DFT results

AuGaS$_2$ in R$\bar{3}$m; r2SCAN + spin-orbit coupling; spin splitting of the valence band: 0.00 meV; valence-band spin-splitting constant: 0.00 eV Å; SOC-induced conduction-band spin splitting: 0.00 meV; conduction band spin splitting parameter α$_c$: 0.00 eV Å
SrMo$_2$O$_4$(PO$_4$)$_2$ in P2$_1$/c; r2SCAN + spin-orbit coupling; spin splitting of the valence band: 0.00 meV; valence-band spin-splitting constant: 0.00 eV Å; SOC-induced conduction-band spin splitting: 0.00 meV; conduction band spin splitting parameter α$_c$: 0.00 eV Å
Li5PS4Cl2 in Amm2; r2SCAN + spin-orbit coupling; spin splitting of the valence band: 0.00 meV; SOC-induced conduction-band spin splitting: 0.00 meV
Fr3LaBi2O6 in P-3m1; r2SCAN + spin-orbit coupling; spin splitting of the valence band: 0.00 meV; valence-band spin-splitting constant: 0.00 eV Å; SOC-induced conduction-band spin splitting: 0.00 meV; conduction band spin splitting parameter α$_c$: 0.00 eV Å
C15H10BF2NO in P-1; r2SCAN + spin-orbit coupling; spin splitting of the valence band: 0.00 meV; valence-band spin-splitting constant: 0.00 eV Å; SOC-induced conduction-band spin splitting: 0.00 meV; conduction band spin splitting parameter α$_c$: 0.00 eV Å
Na$_4$Sr$_3$As$_4$ in Immm; r2SCAN + spin-orbit coupling; spin splitting of the valence band: 0.00 meV; valence-band spin-splitting constant: 0.00 eV Å; SOC-induced conduction-band spin splitting: 0.00 meV; conduction band spin splitting parameter α$_c$: 0.00 eV Å
C18H32N8O2 in P-1; r2SCAN + spin-orbit coupling; spin splitting of the valence band: 0.00 meV; valence-band spin-splitting constant: 0.00 eV Å; SOC-induced conduction-band spin splitting: 0.00 meV; conduction band spin splitting parameter α$_c$: 0.00 eV Å
TlCaLaBr$_6$ in P$\bar{3}$1c; r2SCAN + spin-orbit coupling; spin splitting of the valence band: 0.00 meV; valence-band spin-splitting constant: 0.00 eV Å; SOC-induced conduction-band spin splitting: 0.00 meV; conduction band spin splitting parameter α$_c$: 0.00 eV Å
AgPb2Br5 in C2/c; r2SCAN + spin-orbit coupling; spin splitting of the valence band: 0.00 meV; valence-band spin-splitting constant: 0.00 eV Å; SOC-induced conduction-band spin splitting: 0.00 meV; conduction band spin splitting parameter α$_c$: 0.00 eV Å
Rb$_2$Li$_2$HfS$_4$ in C2/m; r2SCAN + spin-orbit coupling; spin splitting of the valence band: 0.00 meV; valence-band spin-splitting constant: 0.00 eV Å; SOC-induced conduction-band spin splitting: 0.00 meV; conduction band spin splitting parameter α$_c$: 0.00 eV Å
Tl$_4$Mg$_3$Cl$_{10}$ in I4/mmm; r2SCAN + spin-orbit coupling; spin splitting of the valence band: 0.00 meV; valence-band spin-splitting constant: 0.00 eV Å; SOC-induced conduction-band spin splitting: 0.00 meV; conduction band spin splitting parameter α$_c$: 0.00 eV Å
Y$_2$SnSe$_4$ in Fd$\bar{3}$m; r2SCAN + spin-orbit coupling; spin splitting of the valence band: 0.00 meV; valence-band spin-splitting constant: 0.00 eV Å; SOC-induced conduction-band spin splitting: 0.00 meV; conduction band spin splitting parameter α$_c$: 0.00 eV Å
Na$_3$HgAs in P2$_1$/m; r2SCAN + spin-orbit coupling; spin splitting of the valence band: 0.00 meV; valence-band spin-splitting constant: 0.00 eV Å; SOC-induced conduction-band spin splitting: 0.00 meV; conduction band spin splitting parameter α$_c$: 0.00 eV Å
LiCa$_2$ScTe$_4$ in P2/m; r2SCAN + spin-orbit coupling; spin splitting of the valence band: 0.00 meV; valence-band spin-splitting constant: 0.00 eV Å; SOC-induced conduction-band spin splitting: 0.00 meV; conduction band spin splitting parameter α$_c$: 0.00 eV Å
CsNaZnBr$_4$ in P2$_1$/m; r2SCAN + spin-orbit coupling; spin splitting of the valence band: 0.00 meV; valence-band spin-splitting constant: 0.00 eV Å; SOC-induced conduction-band spin splitting: 0.00 meV; conduction band spin splitting parameter α$_c$: 0.00 eV Å
FrNaHgSe$_2$ in Cmme; r2SCAN + spin-orbit coupling; spin splitting of the valence band: 0.00 meV; valence-band spin-splitting constant: 0.00 eV Å; SOC-induced conduction-band spin splitting: 0.00 meV; conduction band spin splitting parameter α$_c$: 0.00 eV Å
NaCaScF6 in P42nm; r2SCAN + spin-orbit coupling; spin splitting of the valence band: 0.00 meV; SOC-induced conduction-band spin splitting: 0.00 meV
C$_{16}$H$_{16}$ClNO$_2$ in P$\bar{1}$; r2SCAN + spin-orbit coupling; spin splitting of the valence band: 0.00 meV; valence-band spin-splitting constant: 0.00 eV Å; SOC-induced conduction-band spin splitting: 0.00 meV; conduction band spin splitting parameter α$_c$: 0.00 eV Å
Ba$_3$Al$_2$Bi$_4$ in C2/c; r2SCAN + spin-orbit coupling; spin splitting of the valence band: 0.00 meV; valence-band spin-splitting constant: 0.00 eV Å; SOC-induced conduction-band spin splitting: 0.00 meV; conduction band spin splitting parameter α$_c$: 0.00 eV Å
Na2AgAlP2 in Ibam; r2SCAN + spin-orbit coupling; spin splitting of the valence band: 0.00 meV; valence-band spin-splitting constant: 0.00 eV Å; SOC-induced conduction-band spin splitting: 0.00 meV; conduction band spin splitting parameter α$_c$: 0.00 eV Å
MgPTe3 in C2/m; r2SCAN + spin-orbit coupling; spin splitting of the valence band: 0.00 meV; valence-band spin-splitting constant: 0.00 eV Å; SOC-induced conduction-band spin splitting: 0.00 meV; conduction band spin splitting parameter α$_c$: 0.00 eV Å
Fr2LiSbCl6 in Fm-3m; r2SCAN + spin-orbit coupling; spin splitting of the valence band: 0.00 meV; valence-band spin-splitting constant: 0.00 eV Å; SOC-induced conduction-band spin splitting: 0.00 meV; conduction band spin splitting parameter α$_c$: 0.00 eV Å
Cs$_3$CeY$_3$Se$_8$ in R$\bar{3}$m; r2SCAN + spin-orbit coupling; spin splitting of the valence band: 0.00 meV; valence-band spin-splitting constant: 0.00 eV Å; SOC-induced conduction-band spin splitting: 0.00 meV; conduction band spin splitting parameter α$_c$: 0.00 eV Å
LiHg$_2$Br$_5$ in P1; r2SCAN + spin-orbit coupling; spin splitting of the valence band: 87 meV; SOC-induced conduction-band spin splitting: 0.00 meV